DFT results

Q: What does r2SCAN give for a Zn atom (bonded to 4 O; 3.80 Å from the defect) at an O vacancy (charge 0; the missing O was bonded to 2 Ga and 1 Zn; nearest metals Ga at 1.5 Å, Ga at 1.7 Å, Ga at 3.5 Å, Ga at 3.6 Å and Zn at 3.6 Å) in amorphous gallium zinc oxide with an atomic Ga:Zn ratio of 1:1 (remark: not checked against measurements; a learned potential made the glass; includes a lasting rearrangement of the glass; with the core hole its sign may differ)?
A: The initial-state Zn 1s core-level binding energy shift relative to the Zn average in the defect-free film is 0.30 eV and the initial-state contribution to the Zn 1s binding energy shift, referenced to the same atom with no defect present is 0.09 eV.

Q: What does r2SCAN give for a Zn atom (bonded to 5 O; 3.45 Å from the defect) at an O vacancy (charge 0; the missing O was bonded to 2 In and 2 Zn; nearest metals Zn at 1.5 Å, In at 1.9 Å, In at 2.0 Å, Zn at 2.9 Å and Zn at 3.5 Å) in amorphous 5:1:3 indium-gallium-zinc oxide (remark: not checked against measurements; a learned potential made the glass; the structure isn't a minimum in HSE06; with the core hole its sign may differ)?
A: The initial-state Zn 1s core-level binding energy shift relative to the Zn average in the defect-free film is -0.09 eV and the initial-state contribution to the Zn 1s binding energy shift, referenced to the same atom with no defect present is -0.08 eV.

Task: estimate the r2SCAN result for a Zn atom (bonded to 4 O; 3.68 Å from the defect) at interstitial H (charge -1; as H on metal; nearest metals In at 1.8 Å, In at 1.9 Å, In at 3.0 Å, In at 3.4 Å and Zn at 3.7 Å) in amorphous indium zinc oxide with an atomic In:Zn ratio of 2:1 (remark: not checked against measurements; a learned potential made the glass; usually not the lowest form at this charge; includes a lasting rearrangement of the glass; without the cell's charged background, about 0.2 eV higher per unit of positive charge; with the core hole its sign may differ).
Answer: initial-state Zn 1s core-level binding energy shift relative to the Zn average in the defect-free film 0.26 eV and initial-state contribution to the Zn 1s binding energy shift, referenced to the same atom with no defect present 0.23 eV

Task: estimate the r2SCAN result for a Zn atom (bonded to 4 O; 2.43 Å from the defect) at interstitial H (charge +1; as a hydroxyl; nearest metals Zn at 2.4 Å, In at 2.5 Å, Zn at 2.5 Å, In at 2.6 Å and Zn at 2.7 Å) in amorphous 1:1:4 indium-gallium-zinc oxide (remark: not checked against measurements; a learned potential made the glass; includes a lasting rearrangement of the glass; without the cell's charged background, about 0.2 eV higher per unit of positive charge; with the core hole its sign may differ).
Answer: initial-state Zn 1s core-level binding energy shift relative to the Zn average in the defect-free film -0.17 eV and initial-state contribution to the Zn 1s binding energy shift, referenced to the same atom with no defect present -0.04 eV

Q: What does r2SCAN give for a Zn atom (bonded to 4 O; 2.41 Å from the defect) at interstitial H (charge +1; as a hydroxyl; nearest metals Ga at 2.3 Å, Zn at 2.4 Å, Zn at 2.4 Å, Ga at 2.7 Å and Ga at 3.0 Å) in amorphous 1:4:1 indium-gallium-zinc oxide (remark: not checked against measurements; a learned potential made the glass; without the cell's charged background, about 0.2 eV higher per unit of positive charge; with the core hole its sign may differ)?
A: The initial-state Zn 1s core-level binding energy shift relative to the Zn average in the defect-free film is 0.03 eV and the initial-state contribution to the Zn 1s binding energy shift, referenced to the same atom with no defect present is 0.05 eV.

Q: What does r2SCAN give for a Zn atom (bonded to 4 O; 3.54 Å from the defect) at interstitial H (charge -1; as H on metal; nearest metals Zn at 1.6 Å, Zn at 1.7 Å, Zn at 2.9 Å, Zn at 3.2 Å and Zn at 3.2 Å) in amorphous indium zinc oxide with an atomic In:Zn ratio of 1:5 (remark: not checked against measurements; a learned potential made the glass; usually not the lowest form at this charge; includes a lasting rearrangement of the glass; without the cell's charged background, about 0.2 eV higher per unit of positive charge; with the core hole its sign may differ)?
A: The initial-state Zn 1s core-level binding energy shift relative to the Zn average in the defect-free film is -0.50 eV and the initial-state contribution to the Zn 1s binding energy shift, referenced to the same atom with no defect present is 0.08 eV.

Task: estimate the r2SCAN result for a Zn atom (bonded to 4 O; 3.64 Å from the defect) at an O vacancy (charge +2; the missing O was bonded to 1 Ga and 2 Zn; nearest metals Zn at 2.0 Å, Zn at 2.7 Å, Ga at 2.7 Å, Zn at 2.8 Å and Zn at 3.0 Å) in amorphous Ga-Zn oxide (Ga:Zn = 1:5) (remark: not checked against measurements; a learned potential made the glass; includes a lasting rearrangement of the glass; without the cell's charged background, about 0.2 eV higher per unit of positive charge; with the core hole its sign may differ).
Answer: initial-state Zn 1s core-level binding energy shift relative to the Zn average in the defect-free film 0.22 eV and initial-state contribution to the Zn 1s binding energy shift, referenced to the same atom with no defect present 0.02 eV

Q: What does r2SCAN give for a Zn atom (bonded to 4 O; 3.68 Å from the defect) at an O vacancy holding two H (charge 0; as two H on metals; the missing O was bonded to 2 Ga and 1 Zn; nearest metals Ga at 1.6 Å, Ga at 2.1 Å, Zn at 2.1 Å, Ga at 3.2 Å and In at 3.5 Å) in amorphous 10:1:1 indium-gallium-zinc oxide (remark: not checked against measurements; a learned potential made the glass; includes a lasting rearrangement of the glass; with the core hole its sign may differ)?
A: The initial-state Zn 1s core-level binding energy shift relative to the Zn average in the defect-free film is -0.21 eV and the initial-state contribution to the Zn 1s binding energy shift, referenced to the same atom with no defect present is -0.61 eV.

Q: What does r2SCAN give for a Zn atom (bonded to 4 O; 2.42 Å from the defect) at interstitial H (charge +1; as a hydroxyl; nearest metals Ga at 2.3 Å, Zn at 2.4 Å, Zn at 2.5 Å, Zn at 2.5 Å and Ga at 2.9 Å) in low-density amorphous InGaZnO4 (5.53 g/cm³) (remark: not checked against measurements; a learned potential made the glass; without the cell's charged background, about 0.2 eV higher per unit of positive charge; with the core hole its sign may differ)?
A: The initial-state Zn 1s core-level binding energy shift relative to the Zn average in the defect-free film is 0.50 eV and the initial-state contribution to the Zn 1s binding energy shift, referenced to the same atom with no defect present is 0.53 eV.

Task: estimate the r2SCAN result for a Zn atom (with a share of the trapped electrons; neighbours O at 1.95 and 2.04 Å; H at 1.74 Å; nearest metal In at 2.57 Å; 1.15 Å from the defect) at an O vacancy holding one H (charge -1; as H on metal; the missing O was bonded to 1 In and 2 Zn; nearest metals Zn at 1.2 Å, In at 1.8 Å, Zn at 2.0 Å, Zn at 3.2 Å and Zn at 3.3 Å) in amorphous 2:1:3 indium-gallium-zinc oxide (remark: not checked against measurements; a learned potential made the glass; it may ionize in a larger cell; metals trap two of the electrons, and in HSE06 such forms are almost never as stable as charge +1; without the cell's charged background, about 0.2 eV higher per unit of positive charge; with the core hole its sign may differ).
Answer: initial-state Zn 1s core-level binding energy shift relative to the Zn average in the defect-free film 1.08 eV and initial-state contribution to the Zn 1s binding energy shift, referenced to the same atom with no defect present 1.19 eV

Task: estimate the r2SCAN result for a Zn atom (bonded to 4 O; 3.20 Å from the defect) at two interstitial H from a split H2 (charge 0; as one H on metal and a hydroxyl; the metals nearest to either H are Zn at 1.7 Å, Zn at 1.8 Å, Ga at 2.3 Å, Zn at 2.5 Å and In at 2.7 Å) in amorphous 1:3:6 indium-gallium-zinc oxide (remark: not checked against measurements; a learned potential made the glass; with the core hole its sign may differ).
Answer: initial-state Zn 1s core-level binding energy shift relative to the Zn average in the defect-free film -0.29 eV and initial-state contribution to the Zn 1s binding energy shift, referenced to the same atom with no defect present -0.06 eV

Task: estimate the r2SCAN result for a Zn atom (bonded to 4 O and 1 H; to 4 O without the defect; 2.09 Å from the defect) at interstitial H (charge -1; as H on metal; nearest metals In at 1.8 Å, Zn at 1.9 Å, Zn at 2.1 Å, In at 2.9 Å and In at 2.9 Å) in amorphous indium zinc oxide with an atomic In:Zn ratio of 1:2 (remark: not checked against measurements; a learned potential made the glass; usually not the lowest form at this charge; without the cell's charged background, about 0.2 eV higher per unit of positive charge; with the core hole its sign may differ).
Answer: initial-state Zn 1s core-level binding energy shift relative to the Zn average in the defect-free film -0.05 eV and initial-state contribution to the Zn 1s binding energy shift, referenced to the same atom with no defect present 0.07 eV

Task: estimate the r2SCAN result for a Zn atom (with a share of the trapped electrons; neighbours O at 1.89 and 1.99 Å; nearest metal Zn at 2.41 Å; 4.13 Å from the defect) at interstitial H (charge -1; as a hydroxyl; nearest metals Ga at 2.4 Å, Ga at 2.6 Å, Zn at 2.6 Å, Zn at 2.8 Å and Zn at 3.0 Å) in amorphous gallium zinc oxide with an atomic Ga:Zn ratio of 1:2 (remark: not checked against measurements; a learned potential made the glass; metals trap two of the electrons, and in HSE06 such forms are almost never as stable as charge +1; without the cell's charged background, about 0.2 eV higher per unit of positive charge; with the core hole its sign may differ).
Answer: initial-state Zn 1s core-level binding energy shift relative to the Zn average in the defect-free film 1.06 eV and initial-state contribution to the Zn 1s binding energy shift, referenced to the same atom with no defect present 0.80 eV

Task: estimate the r2SCAN result for a Zn atom (bonded to 4 O; to 5 O without the defect; 3.56 Å from the defect) at an O vacancy holding one H (charge -1; as H on metal; the missing O was bonded to 3 Ga; nearest metals Ga at 1.8 Å, Ga at 1.8 Å, Ga at 1.9 Å, Zn at 3.6 Å and Ga at 3.6 Å) in amorphous gallium zinc oxide with an atomic Ga:Zn ratio of 5:1 (remark: not checked against measurements; a learned potential made the glass; metals trap two of the electrons; without the cell's charged background, about 0.2 eV higher per unit of positive charge; with the core hole its sign may differ).
Answer: initial-state Zn 1s core-level binding energy shift relative to the Zn average in the defect-free film 0.09 eV and initial-state contribution to the Zn 1s binding energy shift, referenced to the same atom with no defect present -0.09 eV

Task: estimate the r2SCAN result for a Zn atom (neighbours O at 1.91, 1.93 and 1.94 Å; nearest metal Zn at 3.14 Å; 2.66 Å from the defect) at an O vacancy (charge +2; the missing O was bonded to 3 In and 1 Zn; nearest metals In at 2.2 Å, In at 2.4 Å, Zn at 2.7 Å, In at 2.7 Å and Zn at 2.9 Å) in amorphous In-Ga-Zn oxide (In:Ga:Zn = 3:1:1) (remark: not checked against measurements; a learned potential made the glass; without the cell's charged background, about 0.2 eV higher per unit of positive charge; with the core hole its sign may differ).
Answer: initial-state Zn 1s core-level binding energy shift relative to the Zn average in the defect-free film 0.78 eV and initial-state contribution to the Zn 1s binding energy shift, referenced to the same atom with no defect present 0.80 eV

Task: estimate the r2SCAN result for a Zn atom (bonded to 4 O; 3.86 Å from the defect) at interstitial H (charge -1; as H on metal; nearest metals Ga at 1.6 Å, Zn at 1.8 Å, In at 2.5 Å, Zn at 2.7 Å and Ga at 3.1 Å) in amorphous 4:1:1 indium-gallium-zinc oxide (remark: not checked against measurements; a learned potential made the glass; usually not the lowest form at this charge; includes a lasting rearrangement of the glass; without the cell's charged background, about 0.2 eV higher per unit of positive charge; with the core hole its sign may differ).
Answer: initial-state Zn 1s core-level binding energy shift relative to the Zn average in the defect-free film 0.04 eV and initial-state contribution to the Zn 1s binding energy shift, referenced to the same atom with no defect present 0.05 eV

Task: estimate the r2SCAN result for a Zn atom (bonded to 3 O; 3.44 Å from the defect) at an O vacancy with one H 2.5 Å away (charge -1; as H on metal; the missing O was bonded to 2 Ga and 1 Zn; the metals nearest to the vacant site are Ga at 1.4 Å, Zn at 1.6 Å, Ga at 2.9 Å, Ga at 3.4 Å and Zn at 3.4 Å) in amorphous In-Ga-Zn oxide (In:Ga:Zn = 2:3:1) (remark: not checked against measurements; a learned potential made the glass; metals trap two of the electrons, and in HSE06 such forms are almost never as stable as charge +1; without the cell's charged background, about 0.2 eV higher per unit of positive charge; with the core hole its sign may differ).
Answer: initial-state Zn 1s core-level binding energy shift relative to the Zn average in the defect-free film 0.10 eV and initial-state contribution to the Zn 1s binding energy shift, referenced to the same atom with no defect present -0.01 eV

Q: What does r2SCAN give for a Zn atom (bonded to 4 O; 3.13 Å from the defect) at interstitial H (charge -1; as a hydroxyl; nearest metals Zn at 2.6 Å, Ga at 2.7 Å, In at 2.7 Å, In at 2.7 Å and Zn at 3.1 Å) in amorphous 2:1:1 indium-gallium-zinc oxide (remark: not checked against measurements; a learned potential made the glass; it may ionize in a larger cell; metals trap two of the electrons, and in HSE06 such forms are almost never as stable as charge +1; without the cell's charged background, about 0.2 eV higher per unit of positive charge; with the core hole its sign may differ)?
A: The initial-state Zn 1s core-level binding energy shift relative to the Zn average in the defect-free film is 0.35 eV and the initial-state contribution to the Zn 1s binding energy shift, referenced to the same atom with no defect present is -0.20 eV.

Q: What does r2SCAN give for a Zn atom (bonded to 4 O; 2.90 Å from the defect) at interstitial H (charge -1; as a hydroxyl; nearest metals In at 2.6 Å, In at 2.6 Å, In at 2.7 Å, Zn at 2.9 Å and In at 2.9 Å) in amorphous indium zinc oxide with an atomic In:Zn ratio of 5:1 (remark: not checked against measurements; a learned potential made the glass; it may ionize in a larger cell; metals trap two of the electrons, and in HSE06 such forms are almost never as stable as charge +1; includes a lasting rearrangement of the glass; without the cell's charged background, about 0.2 eV higher per unit of positive charge; with the core hole its sign may differ)?
A: The initial-state Zn 1s core-level binding energy shift relative to the Zn average in the defect-free film is -0.43 eV and the initial-state contribution to the Zn 1s binding energy shift, referenced to the same atom with no defect present is -0.14 eV.

Task: estimate the r2SCAN result for a Zn atom (bonded to 4 O; 2.50 Å from the defect) at interstitial H (charge -1; as a hydroxyl; nearest metals Ga at 2.4 Å, Zn at 2.5 Å, In at 2.6 Å, Zn at 2.8 Å and Zn at 2.8 Å) in amorphous In-Ga-Zn oxide (In:Ga:Zn = 1:3:2) (remark: not checked against measurements; a learned potential made the glass; metals trap two of the electrons, and in HSE06 such forms are almost never as stable as charge +1; without the cell's charged background, about 0.2 eV higher per unit of positive charge; with the core hole its sign may differ).
Answer: initial-state Zn 1s core-level binding energy shift relative to the Zn average in the defect-free film 0.47 eV and initial-state contribution to the Zn 1s binding energy shift, referenced to the same atom with no defect present 0.28 eV

Task: estimate the r2SCAN result for a Zn atom (bonded to 4 O; 3.03 Å from the defect) (the lower in shift of 2 such) at an O vacancy (charge 0; the missing O was bonded to 4 Zn; nearest metals Zn at 1.2 Å, Zn at 1.5 Å, Zn at 2.6 Å, Zn at 3.0 Å and Zn at 3.0 Å) in amorphous indium zinc oxide with an atomic In:Zn ratio of 1:3 (remark: not checked against measurements; a learned potential made the glass; it may ionize in a larger cell; includes a lasting rearrangement of the glass; with the core hole its sign may differ).
Answer: initial-state Zn 1s core-level binding energy shift relative to the Zn average in the defect-free film -0.21 eV and initial-state contribution to the Zn 1s binding energy shift, referenced to the same atom with no defect present 0.12 eV

Task: estimate the r2SCAN result for a Zn atom (bonded to 5 O; 3.55 Å from the defect) at interstitial H (charge +1; as a hydroxyl; nearest metals Ga at 2.4 Å, Ga at 2.6 Å, Ga at 2.6 Å, In at 2.6 Å and In at 2.9 Å) in amorphous 3:2:1 indium-gallium-zinc oxide (remark: not checked against measurements; a learned potential made the glass; without the cell's charged background, about 0.2 eV higher per unit of positive charge; with the core hole its sign may differ).
Answer: initial-state Zn 1s core-level binding energy shift relative to the Zn average in the defect-free film -0.20 eV and initial-state contribution to the Zn 1s binding energy shift, referenced to the same atom with no defect present 0.14 eV

Task: estimate the r2SCAN result for a Zn atom (bonded to 4 O; 3.33 Å from the defect) at an O vacancy (charge 0; the missing O was bonded to 1 In and 3 Zn; nearest metals In at 1.5 Å, Zn at 1.9 Å, Zn at 2.2 Å, Zn at 2.9 Å and Zn at 3.3 Å) in amorphous indium zinc oxide with an atomic In:Zn ratio of 1:1 (remark: not checked against measurements; a learned potential made the glass; with the core hole its sign may differ).
Answer: initial-state Zn 1s core-level binding energy shift relative to the Zn average in the defect-free film 0.06 eV and initial-state contribution to the Zn 1s binding energy shift, referenced to the same atom with no defect present 0.06 eV